DFT results

[r2SCAN+rVV10] initially bare NiSi(010), in the setting Pnma, whose b is the shortest axis, after adsorbing 14.2 N per nm², 1.13 nm² cell (remark: a rebuilt layer, which a real surface needn't reach; from a provisional projection; the starting surface has a lower form): mean ICOHP of the intact back bonds to Ni before the modification (lifted surface Si bonded to 3 N of the added atoms) = -2.23 eV, mean ICOHP of the intact back bonds to Ni after the modification (lifted surface Si bonded to 3 N of the added atoms) = -1.81 eV